Computed values

formula, symmetry, method, MFP above which phonons contribute half of κL at 300 K from the Boltzmann transport equation with r²SCAN+U [nm], r2SCAN+U BTE 4ph share of heat-carrying phonon scattering at T = 300 K [%]
FeB₂O₄, P1̄, r2SCAN+U, 25.3, 7.0